r²SCAN run on hexagonal gallium mononitride, B(Ga)–N(i) pair, charge +2, Cs symmetry, local vibrational mode: the 3rd highest of 11 finished: angle of the mode eigenvector to the crystallographic c axis at the defect's boron atom = 62 degrees